We ran transition-state theory on ωB97M-V//r2SCAN+rVV10 on the reaction [C6H6N]* + HfI4 → I* + [C6H6N]HfI3 at a full inhibitor layer of aniline (bound by aniline + OH* → C6H6N* + H2O; 4.2 per nm²) on amorphous HfO2 with 6.7 OH per nm² (1.19 nm² cell, gas at 10 Pa) (remark: not checked against measurements; one patch of a glass that a learned potential made; with estimated vibrations) and found that its Arrhenius desorption energy E_des of the gaseous product, T = 250 °C is 1.00 eV and its log10 of the desorption rate constant of the gaseous product in s⁻¹ at 250 °C is 10.0.
We ran transition-state theory on optB88-vdW//r2SCAN+rVV10 on the reaction Ru(tmm)(CO)3 → Ru(tmm)(CO)2* + CO (Ru(tmm)(CO)3 = tricarbonyl(trimethylenemethane)ruthenium) at a full inhibitor layer of butanoic acid (bound by nPrCOOH + OH* → C4H7O2* + H2O; 0.7 per nm²) on methylated amorphous SiO2 (a model of SiOCH), with 2.8 Si-CH3 and 1.4 OH per nm² (1.45 nm² cell, gas at 10 Pa) (remark: not checked against measurements; one patch of a glass that a learned potential made; the slab may have a lower form; with estimated vibrations) and found that its Arrhenius desorption energy E_des of the gaseous product, T = 250 °C is 0.23 eV and its log10 of the desorption rate constant of the gaseous product in s⁻¹ at 250 °C is 11.8.
When the reaction [C2H5O]* + MoCl5 → Cl* + [C2H5O]MoCl4 at a full inhibitor layer of ethanol (bound by EtOH + OH* → C2H5O* + H2O; 4.7 per nm²), less one molecule per cell, on amorphous Ta2O5 with 4.7 OH per nm² (1.27 nm² cell, gas at 10 Pa) is calculated with transition-state theory on HSE06-D3(BJ)//r2SCAN+rVV10 (remark: not checked against measurements; in the adsorbed product the ligand only bridges to the surface; one patch of a glass that a learned potential made; the separated products may be too high; the slab has a lower form; with estimated vibrations), the Arrhenius desorption energy E_des of the gaseous product, T = 400 °C is 0.88 eV and the log10 of the desorption rate constant of the gaseous product in s⁻¹ at 400 °C is 11.9.
We ran transition-state theory on rev-vdW-DF2//r2SCAN+rVV10 on the reaction O-H* + HfCl4 → O-HfCl3* + HCl at a full inhibitor layer of butanethiol (bound by BuSH + OH* → C4H9S* + H2O; 2.7 per nm²) on amorphous TiO2 with 4.1 OH/nm² (1.46 nm² slab cell, gas phase at 10 Pa) (remark: not checked against measurements; one patch of a glass that a learned potential made; with estimated vibrations) and found that its Arrhenius desorption energy E_des of the gaseous product, T = 250 °C is 0.46 eV and its log10 of the desorption rate constant of the gaseous product in s⁻¹ at 250 °C is 11.4.
When the reaction [C4H11N]* + MoO2Cl2 → [C4H11N]·MoO2Cl2 at a full inhibitor layer of butylamine (bound by BuNH2 → C4H11N*; 1.7 per nm²) on amorphous Si3N4 with 4.3 NH2 and 4.3 NH per nm² (1.16 nm² cell, gas at 10 Pa) is calculated with transition-state theory on r2SCAN+rVV10 (remark: not checked against measurements; its edge-sharing tetrahedra may be unusually reactive; one patch of a glass that a learned potential made; the slab has a lower form; with estimated vibrations), the Arrhenius desorption energy E_des of the gaseous product, T = 400 °C is 1.10 eV, the log10 A (s⁻¹) for desorption of the gaseous product at 400 °C is 18.6 and the log10 of the desorption rate constant of the gaseous product in s⁻¹ at 400 °C is 10.4.
We ran transition-state theory on optB88-vdW//r2SCAN+rVV10 on the reaction O-H* + Hf(MeCp)2Me(OMe) → O-Hf(MeCp)2(OMe)* + CH4 (Hf(MeCp)2Me(OMe) = methoxo(methyl)bis(methylcyclopentadienyl)hafnium) on amorphous Al2O3 with 7.2 OH/nm² (2.22 nm² slab cell, gas phase at 10 Pa) (remark: not checked against measurements; one patch of a glass that a learned potential made; the slab has a lower form) and found that its Arrhenius desorption energy E_des of the gaseous product, T = 250 °C is 0.23 eV and its log10 of the desorption rate constant of the gaseous product in s⁻¹ at 250 °C is 11.4.
When the reaction O-H* + HfCl4 → O-HfCl3* + HCl at a full inhibitor layer of bis(dimethylamino)dimethylsilane (bound by SiMe2(NMe2)2 + 2 H* → SiC4H13N* + C2H7N; 2.0 per nm²), less one molecule per cell, on amorphous WO3 surface bearing 4.1 OH groups per square nanometer, a model of the native oxide on W metal (1.46 nm² slab cell, gas phase at 10 Pa) is calculated with transition-state theory on optB88-vdW//r2SCAN+rVV10 (remark: not checked against measurements; one patch of a glass that a learned potential made; with estimated vibrations), the Arrhenius desorption energy E_des of the gaseous product, T = 250 °C is 0.44 eV and the log10 of the desorption rate constant of the gaseous product in s⁻¹ at 250 °C is 11.7.
We ran transition-state theory on r2SCAN+rVV10 on the reaction Mo(CO)5* + H2 → Mo(CO)5(H2) (which leaves the surface) on TiN(111), with a full layer of O in the places of the next N, and H on one O in three, carrying the product of Mo(CO)6 → Mo(CO)5* + CO (0.93 nm² slab cell, gas phase at 10 Pa) (remark: not checked against measurements; a structure isn't fully relaxed; the precursor's own reaction is doubtful) and found that its Arrhenius desorption energy E_des of the gaseous product, T = 250 °C is 0.52 eV, its log10 A (s⁻¹) for desorption of the gaseous product at 250 °C is 18.0 and its log10 of the desorption rate constant of the gaseous product in s⁻¹ at 250 °C is 13.0.
When the reaction N-H* + GeCl4 → N-GeCl3* + HCl on amorphous Si2N2O surface model with NH2, OH and NH groups at respective areal densities of 1.7, 3.4 and 3.4 nm⁻² (1.18 nm² slab cell, gas phase at 10 Pa) is calculated with transition-state theory on HSE06-D3(BJ)//r2SCAN+rVV10 (remark: not checked against measurements; its edge-sharing tetrahedra may be unusually reactive; one patch of a glass that a learned potential made; the slab has a lower form), the Arrhenius desorption energy E_des of the gaseous product, T = 250 °C is 0.35 eV and the log10 of the desorption rate constant of the gaseous product in s⁻¹ at 250 °C is 11.7.
When the reaction C6H11O* + H2O → C6H12O + OH* at a full inhibitor layer of 3-hexyne (bound by hexyne + H* → C6H11*; 3.0 per nm²) on hydroxylated m-ZrO2(-111) with 4.5 bridging OH/nm² (1.33 nm² slab cell, gas phase at 10 Pa) is calculated with transition-state theory on HSE06-D3(BJ)//r2SCAN+rVV10 (remark: r2SCAN+rVV10 missed its lab check on layers' densities and losses), the Arrhenius desorption energy E_des of the gaseous product, T = 250 °C is 0.88 eV and the log10 of the desorption rate constant of the gaseous product in s⁻¹ at 250 °C is 9.9.